| Formula | System | Functional | Remark | Ga 1s binding energy shift without final-state effects, relative to the Ga average in the defect-free film [eV] | Initial-state Ga 1s core-level shift (CLS) from the same atom's binding energy in the pristine structure [eV] |
|---|---|---|---|---|---|
| amorphous InGaZnO4 (cooled at 270 K/ps) | Ga atom (bonded to 4 O; 3.20 Å from the defect) at interstitial H (charge -1; as H on metal; nearest metals Zn at 1.7 Å, In at 1.9 Å, Zn at 2.6 Å, Ga at 2.8 Å and Ga at 3.0 Å) | r2SCAN meta-GGA | not checked against measurements; a learned potential made the glass; usually not the lowest form at this charge; without the cell's charged background, about 0.2 eV higher per unit of positive charge; with the core hole its sign may differ | -0.03 | -0.26 |